crystal & symmetry & method & result \\
\hline
K$_2$Ba(VO)$_2$(P$_2$O$_7$)$_2$ & Cm & r2SCAN+U & ρ 3.08 g/cc; energy relative to the most stable decomposition products 41 meV per atom \\
PdPt$_3$Sn$_4$S$_4$ & P$\bar{1}$ & r2SCAN+rVV10 & ρ 9.13 g/cc; energy relative to the most stable decomposition products 14 meV per atom; E$_{coh}$ 4.72 eV/atom \\
NdNi4In & No. 216 & DFT (r2SCAN) & ρ 9.23 g/cc; energy relative to the most stable decomposition products 18 meV per atom; density of states at the Fermi energy 0.61 per eV per atom \\
Hf$_2$Ti$_2$Nb$_2$CdB$_{10}$O$_2$ & P$\bar{6}$m2 & DFT (r2SCAN) & ρ 7.45 g/cc; energy relative to the most stable decomposition products 111 meV per atom; E$_{coh}$ 6.71 eV/atom; density of states at the Fermi energy 0.17 per eV per atom \\
LiZn5BeAl3As2S8 & P1 & DFT (r2SCAN) & ρ 3.50 g/cc; energy relative to the most stable decomposition products 37 meV per atom; E$_{coh}$ 3.64 eV/atom \\
Tl$_2$In$_3$Re$_5$O$_{20}$ & C2/c & DFT (r2SCAN) & ρ 6.21 g/cc; energy relative to the most stable decomposition products 116 meV per atom; E$_{coh}$ 5.14 eV/atom \\
CaMg2N2 & P-3m1 & DFT (r2SCAN) & ρ 2.97 g/cc; energy relative to the most stable decomposition products -47 meV per atom; E$_{coh}$ 4.01 eV/atom \\
Zr3TiC4 & Pm-3m & DFT (r2SCAN) & ρ 6.17 g/cc; energy relative to the most stable decomposition products 71 meV per atom; E$_{coh}$ 7.45 eV/atom; density of states at the Fermi energy 0.12 per eV per atom \\
NaY$_2$Al$_7$C$_7$ & P$\bar{6}$m2 & DFT (r2SCAN) & ρ 3.60 g/cc; energy relative to the most stable decomposition products 36 meV per atom; E$_{coh}$ 5.51 eV/atom \\
Bi$_4$GeS$_8$ & F$\bar{4}$3m & DFT (r2SCAN) & ρ 5.33 g/cc; energy relative to the most stable decomposition products 36 meV per atom; E$_{coh}$ 3.20 eV/atom \\
W$_8$Mo$_5$Te$_{26}$ & Ama2 & r2SCAN+rVV10 & ρ 8.32 g/cc; energy relative to the most stable decomposition products 37 meV per atom; E$_{coh}$ 4.31 eV/atom \\
Ca$_3$Ga$_2$V$_3$O$_{12}$ & Ia$\bar{3}$d & DFT (r2SCAN) & ρ 4.25 g/cc; energy relative to the most stable decomposition products 27 meV per atom; E$_{coh}$ 5.76 eV/atom \\
NaHf$_8$BeTe$_4$ & I$\bar{4}$ & r2SCAN+rVV10 & ρ 9.24 g/cc; energy relative to the most stable decomposition products 187 meV per atom; E$_{coh}$ 5.29 eV/atom; density of states at the Fermi energy 0.49 per eV per atom \\
CaHf2Ti2N5 & C2/m & DFT (r2SCAN) & ρ 8.38 g/cc; energy relative to the most stable decomposition products 107 meV per atom; E$_{coh}$ 6.60 eV/atom; density of states at the Fermi energy 0.29 per eV per atom \\
Ti$_4$Sb$_2$S$_{11}$ & P$\bar{1}$ & r2SCAN+rVV10 & ρ 3.28 g/cc; energy relative to the most stable decomposition products 49 meV per atom; E$_{coh}$ 4.59 eV/atom \\
Hf$_2$Ti & P6$_3$/mmc & DFT (r2SCAN) & ρ 10.92 g/cc; energy relative to the most stable decomposition products 19 meV per atom; E$_{coh}$ 5.83 eV/atom; density of states at the Fermi energy 0.68 per eV per atom \\